{"compound": "gaseous MnF", "system": "name: manganese monofluoride", "method": "ωB97X-D3(BJ)", "R_Mn–F [angstrom]": 1.837}